{"compound": "hydroxylated m-HfO2(-111) (2.3 terminal OH/nm², 2.3 bridging OH/nm²)", "system": "reaction O-[C3H9Si]* + MoO2Cl2 → O-MoO2Cl* + [C3H9Si]Cl at a full inhibitor layer of (dimethylamino)trimethylsilane (bound by SiMe3(NMe2) + H* → SiC3H9* + C2H7N; 3.1 per nm²), simulation cell cross-section 1.31 nm²", "method": "HSE06-D3(BJ)//r²SCAN+rVV10", "remark": "not checked against measurements", "final-state energy with products adsorbed, relative to reactants at infinite separation [eV]": -1.27, "overall reaction energy, separated reactants to separated products [eV]": -0.98}